YPd5Al7 in Imm2, No. 44 by DFT (r2SCAN) => colour CIELAB (L*) 79, colour CIELAB (a*) 3, colour CIELAB (b*) 9, colour CIELAB (C*) 10